Sn4S5Se3 (space group Pm), 2D form, 1-layer by PBE+D3(BJ) => energy of cleavage 0.32 J m⁻²
C (space group R-3m), 2D form, 1-layer by rev-vdW-DF2 => energy of cleavage 0.35 J m⁻²